Task: estimate the optB88-vdW//rev-vdW-DF2 result for the surface reaction Al(C2H5)3Cl* + ZrCl3* → Al(C2H5)2Cl* + Zr(C2H5)Cl3* on an Al-terminated (110) slab of D0_23 ZrAl3 (remark: this method puts whole depositions too far uphill).
Answer: ΔE_rxn (species adsorbed separately) -0.93 eV

Q: What does optB88-vdW//rev-vdW-DF2 give for the step SiH4* → SiH3* + H* on hfac-precovered Rh(111) (1.3 hfac/nm²) (1.57 nm² cell, hfac: hexafluoroacetylacetonate) (remark: not checked against measurements; an adsorbed state may be short-lived; only a state on top of the layer, and a chemisorbed one may have been missed; it may split as it lands)?
A: The ΔE_rxn (species adsorbed separately) is -2.44 eV.

Task: estimate the RPBE//rev-vdW-DF2 result for the formation of Ir(acac)* and acac* from Ir(acac)2* on Ir(100) (acac: acetylacetonate) (remark: this method puts whole depositions too far uphill).
Answer: ΔE_rxn (species adsorbed separately) -0.34 eV

Q: What does r2SCAN+rVV10//rev-vdW-DF2 give for the reaction CH3OH* → CH3* + OH* on Ru(0001) precovered with 1.3 cod per nm² (1.59 nm² cell, cod: 1,5-cyclooctadiene) (remark: not checked against measurements)?
A: The ΔE_rxn (species adsorbed separately) is -0.83 eV.